- 4H-silicon carbide (P6_3mc), vanadium substituting for silicon adjacent to a vacant carbon site, 4H polytype, charge -2, spin 1/2, on the hexagonal site of C and the quasi-cubic site of Si, about Cs symmetry, nucleus: Si with 3 C at 1.92 to 1.96 Å and 1 V at 2.58 Å, 2.58 Å from the atom with the most spin, mean of 2 alike: HSE (remark: the isotropic part lacks core polarization) isotropic ²⁹Si hyperfine coupling a 99.7 MHz, axial ²⁹Si hyperfine coupling b (A∥ = a + 2b) 5.29 MHz